Computed values

Formula & Symmetry & Case & Method & Remark & Result \\
\hline
Cu2GaAlO4 & Pmma & neutral F interstitial, 32-atom cell & SCAN+rVV10 & - & net spin magnetization integrated over the cell 1 μ_B; largest single-site spin moment (m$_{max}$) 0.367 μ_B \\
PdK$_2$S$_2$ & Immm & substitutional antimony on the palladium site, 1 in every 7 substituted & r2SCAN & - & net spin magnetization integrated over the cell 1 μ_B; largest single-site spin moment (m$_{max}$) 0.236 μ_B \\
zinc-blende BN & - & neutral fluorine in an interstitial position, 54-atom supercell & r2SCAN & - & net spin magnetization integrated over the cell 1 μ_B \\
Ba2CN2Br2 & C2/m & S substituting for Br, 1 in 8 & r2SCAN+D3(BJ)-ATM & - & net spin magnetization integrated over the cell 1 μ_B; largest single-site spin moment (m$_{max}$) 0.773 μ_B \\
Al$_2$InP$_3$ & P3m1 & neutral aluminum monovacancy (site 2 of 4), 48-atom supercell & r2SCAN+D3(BJ) & doubtful: the moment doesn't fit the electron count, so bands are partly filled on this k-mesh & net spin magnetization integrated over the cell 1.667 μ_B; largest single-site spin moment (m$_{max}$) 0.295 μ_B \\
BaMnAs2O8 & C2/m & neutral As vacancy, 36-atom cell & r2SCAN & not the ground state & net spin magnetization integrated over the cell 8 μ_B; largest single-site spin moment (m$_{max}$) 2.791 μ_B \\
wolframite-type MoZnO$_4$ & - & substitutional silver on the zinc site, 1 in every 4 substituted & HSE06 & - & net spin magnetization integrated over the cell 1 μ_B; largest single-site spin moment (m$_{max}$) 0.543 μ_B \\
Ge$_2$N$_2$O & Cmc2$_1$ & substitutional gold on the germanium site, 1 in every 12 substituted & r2SCAN & - & net spin magnetization integrated over the cell 1 μ_B; largest single-site spin moment (m$_{max}$) 0.282 μ_B \\
MgLiCsS$_2$ & I-4m2 & neutral cesium monovacancy, 25-atom supercell & PBEsol & doubtful: the moment doesn't fit the electron count, so bands are partly filled on this k-mesh & net spin magnetization integrated over the cell 0.855 μ_B; largest single-site spin moment (m$_{max}$) 0.079 μ_B \\
NbLaBa$_2$O$_6$ & P2$_1$/c & neutral niobium-on-lanthanum antisite defect, 40-atom supercell & PBEsol & doubtful: the moment doesn't fit the electron count, so bands are partly filled on this k-mesh & net spin magnetization integrated over the cell 0.806 μ_B; largest single-site spin moment (m$_{max}$) 0.255 μ_B \\
beta-Sr$_2$SiO$_4$ & P2$_1$/c & substitutional nickel on the silicon site, 1 in every 4 substituted & PBEsol & - & net spin magnetization integrated over the cell 4 μ_B; largest single-site spin moment (m$_{max}$) 1.881 μ_B \\
CdI2-type SiS2 & P-3m1 & V substituting for Si, 1 in 9 & optPBE-vdW & - & net spin magnetization integrated over the cell 0.998 μ_B; largest single-site spin moment (m$_{max}$) 0.980 μ_B \\